{"compound": "SnS2", "system": "Br replacing S (BrS) in a sheet, site fraction 1/24", "method": "PBEsol+D3", "work function [eV]": 5.36}
{"compound": "rhombohedral SnCdAs2", "space_group": "R-3m, #166", "system": "(11-20) slab, slab thickness = 8.0 Å", "method": "PBEsol", "work function [eV]": 4.68}